DFT results

DFT (r2SCAN) predicts that grain-boundary Al in fcc Cu (Σ9 asymmetric tilt, planes (111)/(-1-15), axis [1-10]) (on a Cu site at a distance of 3.4 Å from the grain boundary plane, 1 solute atom per 1.00 nm² of boundary) (remark: this method missed its lab check) has a segregation energy from a substitutional site in bulk Cu (negative if bound) of -0.02 eV.